DFT results

When Cd at infinite dilution in MgZr$_{5}$N$_{6}$ (C2/m, no. 12) is calculated with r²SCAN, the E$_{sol}$(Cd_Zr) is 1.75 eV, the solution energy of Cd on the Zr site at saturation is 1.75 eV and the relaxation volume of Cd on the Zr site is 2.6 Å3.